When a C atom (in C4H10AlO4; bonded to H, O and 2 C) of the adsorbed product of the step O-AlMe(OiPr)* + O3 → O-Al(OiPr)(CH2-OOOH)* (earlier: AlMe2(OiPr) monomer binds at O-H and loses Me as CH4) on (101)-oriented α-cristobalite SiO₂ with a single-silanol surface concentration of 4.9 × 10¹⁴ cm⁻² (0.61 nm⁻² coverage) is calculated with r2SCAN ΔSCF on r2SCAN+rVV10 geometries (remark: not checked against measurements; the product may have lower forms), the chemical shift of the C 1s binding energy against C with H, O and 2 C neighbours in a free dimethylaluminium isopropoxide (DMAI) molecule is -0.01 eV, the initial-state part of the C 1s shift (relative to C bonded to H, O and 2 C in gaseous AlMe2(OiPr)) is 0.59 eV and the final-state (screening) part of the C 1s shift (relative to C bonded to H, O and 2 C in gaseous AlMe2(OiPr)) is -0.60 eV. When a C atom (in CH3Ga; bonded to 3 H and Ga) of reacted GaMe3 (split into CH3Ga (on Ru), CH3 (on Ru) and CH3 (on Al and Ru)) on pristine RuAl(110) (1.00 nm⁻² coverage) is calculated with PBEsol ΔSCF on r2SCAN+rVV10 geometries (remark: not checked against measurements; other products may be lower), the C 1s XPS chemical shift vs. gas-phase Ga(CH3)3 (C bonded to 3 H and Ga) after adding the surface's pre-adsorption work function is -0.96 eV. We ran RPBE ΔSCF on r2SCAN+rVV10 geometries on a C atom (bonded to 3 H and B; C-B 1.61 Å; one of 2 alike) of intact adsorbed BMe3 on Ru(0001), with a quarter layer of O in hcp hollows (2×2) (coverage 0.99 per nm²) (remark: not checked against measurements) and found that its core-level C 1s binding-energy shift (relative to C bonded to 3 H and B in gaseous BMe3, after adding the adsorbate-free surface's work function) is -2.27 eV. When a C atom (bonded to 3 C and Ru; one of 2 alike) of intact adsorbed Ru(EtCp)2 on clean (110) surface of molybdenum (0.89 nm⁻² coverage) is calculated with r2SCAN ΔSCF on r2SCAN+rVV10 geometries (remark: not checked against measurements; partly dissociated, with a bond stretched by over 18%), the core-level C 1s binding-energy shift (relative to C bonded to 3 C and Ru in gaseous Ru(EtCp)2, after adding the adsorbate-free surface's work function) is -0.92 eV, the initial-state part of the C 1s shift (relative to C bonded to 3 C and Ru in gaseous Ru(EtCp)2, after adding the adsorbate-free surface's work function) is 1.47 eV and the final-state (screening) part of the C 1s shift (relative to C bonded to 3 C and Ru in gaseous Ru(EtCp)2, after adding the adsorbate-free surface's work function) is -2.39 eV.